thermal atomic layer deposition of Ru on Ru(0001) from Ru(Me-amd)2(CO)2 and O3, with the metal precursor dosed first (doses: 10 Pa for 2 s then 100 Pa for 10 s, with 5 s purges, Me-amd: N,N'-dimethylacetamidinate) was studied in a mean-field microkinetic model on optB88-vdW//rev-vdW-DF2 (worse than guessing on published processes) (remark: this model missed its lab check; the model has no sink for the precursor's carbon, so any that stays limits growth; self-limited growth), where its net Ru GPC at 300 °C equals 4.2 atoms/nm² and its net Ru GPC at 400 °C equals 4.9 atoms/nm².